When ordered In0.5Ga0.5O (space group No. 61) is calculated with r2SCAN, the volume is 14.9 Å³/atom.
We ran r2SCAN on CuGa3O6 (space group No. 148) and found that its volume is 9.6 Å³/atom.